Computed values

monoclinic SbS₂ in C2/m, two-dimensional (2D) nanosheet, 1 layer by rVV10 -> theoretical minimum vertical band gap 1.822 eV
trigonal K₆O₂Se in P-31m, (11-20) facet, 6.9 Å film by hybrid DFT (HSE06) -> theoretical minimum vertical band gap 1.688 eV